Simulation summary

iron digermanide (space group C2/m), (001) surface plane, outermost layer Ge, subsurface Fe by r²SCAN → sphere-integrated magnetisation of the outermost iron atoms 2.10 μB
hexagonal Sb2Te, dilute-limit Ge incorporation by r2SCAN+rVV10 (remark: it replaces Sb; with a chemical potential of 0.0 eV for the replaced atom) → enthalpy of solution from the pure element -0.11 eV
Ti3MoN4 (space group Pm-3m), (110) surface plane, outermost layer half a plane of Ti2N2, subsurface TiMoN2 by r²SCAN → Δz of surface Ti (positive away from the slab center) -0.22 angstrom, Δz of surface N (positive away from the slab center) 0.04 angstrom
RuNb3S6 (space group P6322), (0001) surface, ending in Ru over 3 S and, on the other side, ending in 3 S over 3 Nb by r²SCAN → avg. surface energy γ_s 0.98 J m⁻², isotropic part of the mean tensile surface stress -0.3 N/m
high-temperature yttrium(III) borohydride, missing boron atom (VB) by HSE06 → ε(0/1+) − E_v 4.90 eV, E_c − ε(0/1+) 0.99 eV, ε(1−/0) − E_v 5.03 eV, E_c − ε(1−/0) 0.86 eV
Sc0.108Y0.892N (space group Fm-3m), disordered solid solution by HSE06 → calculated VBM–CBM gap 1.09 eV
MgNbPd6 (space group P4/mmm), (101) surface, ending in half a plane of MgPd over 2 Pd by r²SCAN → workfunction 4.18 eV
cubic BaZrO3 (space group Pm-3m), (110) surface, ending in half a plane of O over BaZrO by r²SCAN → isotropic part of the surface stress tensor (positive for tension) 0.1 N/m
Pd5GaP (space group P4/mmm), (101) surface plane, outermost layer half a plane of Pd, subsurface Pd and Pd by r²SCAN → workfunction 4.48 eV
magnesium chromate (space group C2/m), (110) surface plane, outermost layer O, subsurface O and Mg, from the bulk band edges by HSE06 → valence band maximum below the vacuum level 8.07 eV
Ba4Ti3O10 (space group Fmm2) by r2SCAN with HSE06 band edges (remark: only lower bounds) → p-type doping limit above the VBM 1.12 eV, n-type Fermi-level limit below the conduction band edge -0.78 eV
digallium tritelluride (space group Cc), samarium dopant on a gallium site (SmGa), site 4a: 0 0.09 0 by r2SCAN+rVV10 with HSE06 band edges → FWHM at 300 K of the luminescence from hole capture by a centre of charge -2 0.33 eV
MoO(HSO4)(SO4) (space group P21/c), (100) surface plane, outermost layer O, subsurface O and S by r2SCAN+U+rVV10 → sphere-integrated magnetisation of the outermost molybdenum atoms 0.42 μB
Hf0.25Zr0.75O2 (space group Pbca), disordered solid solution by r²SCAN → ΔE_f -3.74 eV atom⁻¹
CaLaRh2N2 (space group P-4m2), (101) surface, ending in Rh over La by r²SCAN → workfunction 3.01 eV
bixbyite indium(III) oxide (space group Ia-3), sulfur hopping between interstitial positions, q = +2 by HSE06 → E_mig for 3D diffusion 1.53 eV